First-principles data

CoSi2 (Fm-3m), migration of the Cd interstitial; r2SCAN meta-GGA; Bader charge of Cd (at the transition state) 0.05 e; magnetic moment of Cd (at the transition state) 0 μB; relaxation volume (at the transition state) 25.8 Å³; shortest Cd-Si distance (at the transition state) 2.40 Å; shortest Cd-Co distance (at the transition state) 2.53 Å
Ag (Fm-3m), Cd_Ag defect; r2SCAN meta-GGA; Bader charge of Cd 0.33 e; magnetic moment of Cd 0 μB; shortest Cd-Ag distance 2.92 Å
MoP (P-6m2), Cd on Mo's site; r2SCAN meta-GGA; Bader charge of Cd 0.66 e; magnetic moment of Cd 0 μB; relaxation volume 9.2 Å³; shortest Cd-P distance 2.59 Å; shortest Cd-Mo distance 3.19 Å
single Cd atom on unsupported 1H-phase TaS2 monolayer with one substitutional O at an upper-face S site, deposited from above, final relaxed position; rev-vdW-DF2; Bader charge of Cd 0.56 e; Hirshfeld moment of Cd 0.15 μB; net spin moment 0.18 μB; shortest Cd-O distance 2.58 Å; shortest Cd-S distance 2.83 Å
RuTi (Pm-3m), Cd diffusion via vacancies, replacing titanium, with a titanium-site vacancy as its partner; r2SCAN meta-GGA; Bader charge of Cd (at the transition state) 0.07 e; magnetic moment of Cd (at the transition state) 0 μB; relaxation volume (at the transition state) 3.1 Å³; shortest Cd-Ru distance (at the transition state) 2.73 Å; shortest Cd-Ti distance (at the transition state) 3.01 Å
zinc-blende GaP (F-43m), Cd on Ga's site next to a vacancy of P, charge 0, atom: Cd with 3 P at 2.65 to 2.66 Å and 3 Ga at 3.12 to 3.28 Å, part of the defect; r2SCAN meta-GGA; Bader charge of Cd (ground state) 0.37 e